Sn9Si (Cm), neutral Sn vacancy (site 5 of 9), 30-atom cell, Sn-rich by PET-OMat-S (machine-learned potential) → E_form 1.34 eV
HfZrTiN3 (P3m1), B_i[0], 24-site supercell, all Δμ = 0 relative to the elemental phases by PET-OMat-S (machine-learned potential) → E_form 5.61 eV
AlCu (R-3m), neutral Al vacancy, 32-atom cell, Al-rich by PET-OMAD-S (machine-learned potential) → E_form 1.28 eV
NaPd3O4 (Pm-3n), neutral Pd vacancy, 32-atom cell, from the pure elements by PET-MAD-S 1.6 (machine-learned potential) → E_form 3.26 eV
Ta3Al5 (Pmmm), V_Ta[0] (next to 10 Al and 2 Ta), 32-atom simulation cell, Ta-rich chemical potentials by PET-MAD-S 1.6 (machine-learned potential) → E_form 1.26 eV
ordered AlTe0.5Se0.25S0.25 (P3m1), V_Al[0] (site 1 of 4), 32-site supercell, all Δμ = 0 relative to the elemental phases by r²SCAN+D3(BJ) (remark: doubtful: it includes the strain energy of another functional's geometry) → E_form 1.85 eV
cubic barium zirconate (Pm-3m), V_Ba[0], 40-site supercell, all Δμ = 0 relative to the elemental phases by SevenNet-l3i5 (machine-learned potential) → E_form 7.50 eV
alumina (Al2O3) (R3m), V_Al[0] (6-fold site), 35-atom simulation cell, Al-rich chemical potentials by PBEsol (remark: doubtful: it includes the strain energy of another functional's geometry) → E_form 11.37 eV
ordered In0.6Al0.4P0.2As0.8 (Cm), P_As[0] (next to 1 Al and 3 In), 30-site supercell, all Δμ = 0 relative to the elemental phases by LDA → E_form -0.16 eV
ordered Ga0.5Al1.5O3 (R3), V_Al[0] (site 3 of 3), 70-site supercell, all Δμ = 0 relative to the elemental phases by PBE → E_form 11.73 eV
monoclinic HfO2 (P21/c), neutral Hf vacancy, 24-atom cell, Hf-rich by AM05 (remark: doubtful: it includes the strain energy of another functional's geometry) → E_form 16.64 eV
GaAl5N6 (Cm), V_Al[0] (site 4 of 5), 36-site supercell, all Δμ = 0 relative to the elemental phases by TPSS (remark: doubtful: it includes the strain energy of another functional's geometry) → E_form 9.05 eV
ordered Cs0.5Na0.5HO (Pm), V_Na[0], 48-site supercell, all Δμ = 0 relative to the elemental phases by SevenNet-0 (machine-learned potential) → E_form 2.18 eV
ordered Hf0.25Zr0.25Ti0.5O2 (Cm), V_O[0] (site 1 of 8), 36-site supercell, all Δμ = 0 relative to the elemental phases by PBEsol → E_form 5.36 eV
TiTaMo4 (Amm2), neutral Mo vacancy (next to 4 Mo, 2 Ta and 2 Ti), 36-atom cell, from the pure elements by PET-MAD-S 1.6 (machine-learned potential) → E_form 3.01 eV
ordered PtSSe0.5Te0.5 (Pm), Se_i[0], 24-site supercell, all Δμ = 0 relative to the elemental phases by r²SCAN (remark: doubtful: it includes the strain energy of another functional's geometry) → E_form 3.21 eV
beryllium sulfate (BeSO4) (I-4), V_Be[0], 30-site supercell, all Δμ = 0 relative to the elemental phases by SevenNet-l3i5 (machine-learned potential) → E_form 9.23 eV
ordered YCI0.5Br0.5, V_Y[0] (site 1 of 2) in a sheet, 24-site supercell, all Δμ = 0 relative to the elemental phases by PBEsol (remark: doubtful: it includes the strain energy of another functional's geometry) → E_form 4.79 eV
wurtzite GaN (P63mc), neutral N interstitial, 36-atom cell, N-rich by PBE → E_form 4.67 eV
zinc fluoride (ZnF2) (Pbcn), V_F[0], 24-atom simulation cell, F-rich chemical potentials by PBEsol → E_form 5.20 eV
alpha-gallium oxide (R-3c), O_i[0], 40-atom simulation cell, Ga-rich chemical potentials by PBEsol+D3(BJ) (remark: doubtful: it includes the strain energy of another functional's geometry) → E_form 6.11 eV
δ3-molybdenum mononitride, He_i[0], 32-atom simulation cell, N-rich chemical potentials by PBEsol → E_form 4.43 eV
IrPt2Ni5Si8 (Pm), Pt_Ni[0] (site 4 of 5), 32-site supercell, all Δμ = 0 relative to the elemental phases by SevenNet-l3i5 (machine-learned potential) → E_form -0.24 eV
Re3MoO12 (P4/mmm), V_O[0] (site 1 of 4), 32-site supercell, all Δμ = 0 relative to the elemental phases by AM05 (remark: doubtful: it includes the strain energy of another functional's geometry) → E_form 4.01 eV
Sc5GaN6 (P-3m1), V_Sc[0] (site 3 of 3), 48-site supercell, all Δμ = 0 relative to the elemental phases by SevenNet-l3i5 (machine-learned potential) → E_form 7.65 eV
LaPt2Si2 (I4/mmm), La_i[0], 25-site supercell, all Δμ = 0 relative to the elemental phases by SevenNet-0 (machine-learned potential) → E_form 4.24 eV
InSbSeTe2 (R3m), V_Te[0] (next to 3 In), 35-site supercell, all Δμ = 0 relative to the elemental phases by SevenNet-0+D3(BJ) (machine-learned potential) → E_form 0.74 eV
Pt3Ni5Si8 (Pm), Si_i[0], 32-site supercell, all Δμ = 0 relative to the elemental phases by r²SCAN (remark: doubtful: it includes the strain energy of another functional's geometry) → E_form 2.09 eV
Mg2TiGeO6 (R3), Cu_i[0], 40-site supercell, all Δμ = 0 relative to the elemental phases by r²SCAN → E_form 4.42 eV
Pb3Sn2S5 (C2/m), Pb_S[0] (site 1 of 3), 30-site supercell, all Δμ = 0 relative to the elemental phases by rSCAN (remark: doubtful: it includes the strain energy of another functional's geometry) → E_form 2.40 eV
ordered Ge0.5Sn0.5S0.5Se0.5 (R3m), V_Se[0], 28-site supercell, all Δμ = 0 relative to the elemental phases by MACE-MPA-0 (machine-learned potential) → E_form 1.15 eV
Hf2SSeTe2 (Cm), neutral Te interstitial, 36-atom cell, from the pure elements by r²SCAN (remark: doubtful: it includes the strain energy of another functional's geometry) → E_form 2.78 eV